DFT results

BaZrTi2O7 [C2]
functional: rigid-ion Morse (force field)
cell volume per atom: 15 A^3/atom

ScTiRu6B [P42/mmc]
functional: LAK
remark: doubtful: it includes the strain energy of another functional's geometry
formation energy per atom: -0.3 eV per atom

InNi3 [I4/mmm, No. 139]
functional: r2SCAN+SOC
electronic DOS in a window of about ±0.2 eV centered on the Fermi energy: 1.325 states/eV per atom

C2H10BN [P21/c, No. 14], 3 GPa
functional: DFT-LDA
remark: doubtful
directional harmonic mean hole mass ⟨1/mh*⟩⁻¹: 2.720 m_e